Calculations on a nearest-neighbor N_{O}–N_{O} pair in m-hafnium oxide (charge -1, spin 1/2, on the O site with 4 Hf at a mean 2.20 Å and the O site with 4 Hf at a mean 2.20 Å, about Ci symmetry, nucleus: Hf with 6 O at 2.06 to 2.27 Å and 1 N at 2.23 Å, 2.23 Å from the atom with the most spin, mean of 2 alike) with DD-PBE0 on HSE06 geometries (remark: this charge is never the stable one; the isotropic part lacks core polarization) yield an A_iso(¹⁷⁷Hf) of 19.6 MHz and an axial part (A∥ − A_iso)/2 of the ¹⁷⁷Hf hyperfine tensor of 3.39 MHz.